formula  method  remark  result
amorphous SiO₁.₃₁N₀.₄₆  r2SCAN with HSE06's shift  a learned potential made the glass  calculated Tauc-plot optical bandgap 5.86 eV; index of refraction at 633 nm 1.613
amorphous Si₀.₇₃Ba₀.₁₅La₀.₁₂O₀.₉₉N₀.₅₃₃  r2SCAN+rVV10  a learned potential made the glass  mass density ρ_m 3.822 g/cm^3; elastic modulus (E) 103 GPa; average cation coordination 5.00; average nearest-neighbor bond length 2.129 Å; energy of formation -2.46 eV per atom
amorphous (SiO₂)₀.₈₀₂(K₂O)₀.₁₆₈(Li₂O)₀.₀₃  r2SCAN  a learned potential made the glass  static dielectric constant 6.06
amorphous P₅Te₁₃Se₈₂  r2SCAN with HSE06's shift  a learned potential made the glass; this method failed a lab check: Tauc gap, between like materials  calculated Tauc-plot optical bandgap 1.19 eV
amorphous (ZnO)₀.₅₉₅(SiO₂)₀.₃₂₄(In₂O₃)₀.₀₈₁  r2SCAN  a learned potential made the glass  static dielectric constant 9.95
amorphous Zr50Pb39Ti11 oxide  r2SCAN+rVV10  a learned potential made the glass  mass density ρ_m 6.599 g/cm^3; elastic modulus (E) 73.9 GPa; average cation coordination 5.72; average nearest-neighbor bond length 2.220 Å; energy of formation -2.88 eV per atom
amorphous Zr₀.₃₇La₀.₃₆Hf₀.₂₇O₁.₅₆N₀.₁₇₃  r2SCAN with HSE06's shift  a learned potential made the glass  calculated Tauc-plot optical bandgap 4.18 eV; index of refraction at 633 nm 2.167
amorphous (SiO₂)₀.₆₇₅(B₂O₃)₀.₂₄₅(P₂O₅)₀.₀₇₉  r2SCAN  a learned potential made the glass  static dielectric constant 3.90